Simulation summary

SrPt5Ge3 [Cmcm] / r2SCAN / minimum Pt–Ge interatomic distance: 2.36 Å / minimum Sr–Ge interatomic distance: 3.40 Å
MnPd4Au [Cmmm] / r2SCAN / minimum Mn–Pd interatomic distance: 2.77 Å / minimum Pd–Au interatomic distance: 2.77 Å / d_NN(Pd–Pd): 2.77 Å
Y3Mg3RhCuAu [P-6] / r2SCAN / minimum Mg–Cu interatomic distance: 2.68 Å / minimum Mg–Au interatomic distance: 2.91 Å / minimum Y–Rh interatomic distance: 2.92 Å
SrCaPdO3 [C2/m] / r2SCAN / minimum Pd–O interatomic distance: 1.98 Å / minimum Ca–O interatomic distance: 2.33 Å / minimum Sr–O interatomic distance: 2.40 Å
LiAgBr4 [C2/c] / r²SCAN+rVV10 / minimum Ag–Br interatomic distance: 2.47 Å / minimum Li–Br interatomic distance: 2.57 Å
LiCaPaS4 [Imma] / r²SCAN+rVV10 / minimum Li–S interatomic distance: 2.49 Å / minimum Pa–S interatomic distance: 2.58 Å / minimum Ca–S interatomic distance: 2.79 Å
Mg2Rh6C [Fm-3m] / r2SCAN / minimum Rh–C interatomic distance: 2.02 Å / minimum Mg–Rh interatomic distance: 2.78 Å
Hf2Mn3Si [P63/mmc] / r2SCAN / d_NN(Mn–Mn): 2.46 Å / minimum Mn–Si interatomic distance: 2.54 Å / minimum Hf–Mn interatomic distance: 2.94 Å
Na5MoO4N [Cmcm] / r2SCAN / minimum Mo–N interatomic distance: 1.74 Å / minimum Mo–O interatomic distance: 1.95 Å / minimum Na–O interatomic distance: 2.22 Å
BaNbF7 [Pa-3] / r2SCAN / minimum Nb–F interatomic distance: 1.92 Å / minimum Ba–F interatomic distance: 2.73 Å
Mn2GeCl6 [C2/m] / r²SCAN+U+rVV10 / minimum Mn–Cl interatomic distance: 2.51 Å / minimum Ge–Cl interatomic distance: 2.66 Å
Y3Ru2Au [P4/mmm] / r2SCAN / minimum Y–Ru interatomic distance: 2.91 Å / minimum Y–Au interatomic distance: 3.10 Å
ZrCu4Ge2 [P42/mnm] / r2SCAN / minimum Cu–Ge interatomic distance: 2.41 Å / minimum Zr–Ge interatomic distance: 2.89 Å
Sr6P2ON [C2/m] / r²SCAN+rVV10 / minimum Sr–N interatomic distance: 2.51 Å / minimum Sr–O interatomic distance: 2.54 Å / minimum Sr–P interatomic distance: 3.06 Å
La3Y2Sb3 [P63/mcm] / r²SCAN+rVV10 / minimum La–Sb interatomic distance: 3.21 Å / d_NN(Y–Y): 3.27 Å
AgFeSi2O6 [C2/c] / r²SCAN+U / minimum Si–O interatomic distance: 1.61 Å / minimum Fe–O interatomic distance: 1.95 Å / minimum Ag–O interatomic distance: 2.47 Å
Pd8Si2Bi [C2/m] / r2SCAN / minimum Pd–Si interatomic distance: 2.41 Å / minimum Pd–Bi interatomic distance: 2.76 Å
Cs2SrSn2Se4 [C2/m] / r²SCAN+rVV10 / minimum Sn–Se interatomic distance: 2.62 Å / minimum Sr–Se interatomic distance: 3.07 Å / minimum Cs–Se interatomic distance: 3.54 Å
InSb2Te [P4/mmm] / r²SCAN+rVV10 / minimum In–Sb interatomic distance: 3.05 Å / minimum Sb–Te interatomic distance: 3.05 Å
Mg3Ag3Zn2Ga [P-62m] / r2SCAN / minimum Mg–Zn interatomic distance: 2.72 Å / minimum Mg–Ga interatomic distance: 2.76 Å / minimum Ag–Zn interatomic distance: 2.86 Å
Na2TcCl2F4 [C2/m] / r2SCAN / minimum Tc–F interatomic distance: 1.95 Å / minimum Na–F interatomic distance: 2.30 Å / minimum Tc–Cl interatomic distance: 2.36 Å
W2MoTe4Se2 [P-6m2] / r²SCAN+rVV10 / minimum Mo–Se interatomic distance: 2.56 Å / minimum W–Te interatomic distance: 2.71 Å
CaLaCo4Ge4 [P4/mmm] / r2SCAN / minimum Co–Ge interatomic distance: 2.34 Å / minimum Ca–Ge interatomic distance: 3.18 Å / minimum La–Ge interatomic distance: 3.21 Å
Y4AuO7 [C2/m] / r2SCAN / minimum Au–O interatomic distance: 2.05 Å / minimum Y–O interatomic distance: 2.20 Å
ordered Cs0.5Rb0.5BeBr3 [C2/c] / r²SCAN+rVV10 / minimum Be–Br interatomic distance: 2.07 Å / minimum Rb–Br interatomic distance: 3.37 Å / minimum Cs–Br interatomic distance: 3.67 Å
ZrWAl6 [P4/mmm] / r2SCAN / d_NN(Al–Al): 2.73 Å / minimum W–Al interatomic distance: 2.73 Å / minimum Zr–Al interatomic distance: 2.73 Å
ordered Rb0.5K0.5AgPo [P-3m1] / r²SCAN+rVV10 / minimum Ag–Po interatomic distance: 2.84 Å / minimum K–Ag interatomic distance: 3.65 Å / minimum Rb–Po interatomic distance: 3.81 Å
ZrRhPdGa [F-43m] / r2SCAN / minimum Rh–Ga interatomic distance: 2.75 Å / minimum Zr–Pd interatomic distance: 2.75 Å / minimum Zr–Rh interatomic distance: 2.75 Å
La15MgIn4 [P4/mmm] / r2SCAN / d_NN(La–La): 3.55 Å / minimum La–In interatomic distance: 3.58 Å / minimum La–Mg interatomic distance: 3.60 Å
La3Pt8Ge [R3m] / r2SCAN / minimum Pt–Ge interatomic distance: 2.49 Å / d_NN(Pt–Pt): 2.68 Å / minimum La–Pt interatomic distance: 3.00 Å
CsCuGaF6 [Imma] / r2SCAN / minimum Ga–F interatomic distance: 1.87 Å / minimum Cu–F interatomic distance: 1.89 Å / minimum Cs–F interatomic distance: 3.08 Å
C8H11N5O3 [P-1] / r²SCAN+rVV10 / minimum H–N interatomic distance: 1.02 Å / minimum C–H interatomic distance: 1.08 Å / minimum C–O interatomic distance: 1.23 Å / minimum C–N interatomic distance: 1.32 Å